{"compound": "180°-twisted (antiparallel) ZrSe2 bilayer whose stacking slides from AbC AcB to AbC BaC", "system": "under -2% biaxial strain, stacking listed bottom to top, anions in uppercase", "method": "optB86b-vdW", "remark": "not checked against measurements; rough, as the gap is nearly or fully closed", "change in the electrostatic potential step (top vacuum minus bottom vacuum) [mV]": -172.3, "switchable P_2D (half the absolute change in vertical dipole per area) [pC/m]": 0.763}
{"compound": "a bilayer of α-In2Se3-type In2S3 (fourfold side down) sliding from AbBcA BaAcB to AbBcA CbBaC stacking", "system": "sites lettered from the bottom, anions in capitals", "method": "r2SCAN+rVV10", "remark": "not checked against measurements; rough, as the gap is nearly or fully closed; a layer's own planes slip at some shifts, so it may keep its form only by symmetry", "change in the electrostatic potential step (top vacuum minus bottom vacuum) [mV]": 7.7, "switchable P_2D (half the absolute change in vertical dipole per area) [pC/m]": 0.034, "interlayer binding energy (in AbBcA BaAcB stacking) [meV/Å²]": 15.88, "peak interlayer shear stress (out of AbBcA BaAcB stacking) [MPa]": 351}